clean GaAs(001)-c(4×4)β, strained by −3.0% in its plane, neutral Si atom on Ga's site, slab model with a 1.20 nm² lateral cell; r2SCAN+rVV10 (remark: this method missed its lab check); subsurface segregation energy from the ninth to the third atomic plane (negative if favourable) -0.83 eV; segregation energy from the ninth to the fifth atomic layer (negative if favourable) -0.36 eV; E_seg from atomic layer 9 to atomic layer 7 (negative if favourable) -0.18 eV